formula & case & method & remark & result \\
\hline
imidazole adsorbed on hydroxylated monoclinic ZrO2(-111), with 4.5 bridging OH per nm² & 0.75 intact molecules per nm² & r²SCAN+rVV10 & - & closest bonding distance of adsorbate N to surface Zr 2.40 Å; largest adsorption-induced change in C-N bond length -0.011 Å \\
NH₃/ZrN(100), clean surface & 0.73 intact molecules per nm² & rev-vdW-DF2 & the program warned about an electronic state & closest bonding distance of adsorbate N to surface Zr 2.44 Å \\